compound & symmetry & system & functional & remark & CBM effective mass [m_e] \\
\hline
ZrTi3O8 & C222 & - & DFT-LDA & - & 0.60 \\
yttrium orthoniobate & P-4m2, No. 115 & P = 20 GPa & r2SCAN meta-GGA & doubtful & 0.65 \\
Re$_2$AuNaO$_8$ & I-4, No. 82 & P = 3 GPa & r2SCAN meta-GGA & - & 0.86 \\
AuBr & P42/ncm & - & PBE+D3(BJ) & - & 0.72 \\
GaAl3O6 & R3 & - & DFT-LDA & - & 0.40 \\
Föppl-structure dilithium peroxide & - & +0.75% (0001) biaxial strain & GGA-PBEsol & - & 0.90 \\
Mg2SiGeO6 & Cm & +2.25% shear strain between [010] and [100] & GGA-PBEsol & - & 0.37 \\
BaCaTi2O6 & Fm-3m, #225 & under biaxial strain of +1.5% in the (111) plane & optB88-vdW & doubtful: the result may have an error that comes from the set-up or the analysis & 0.58 \\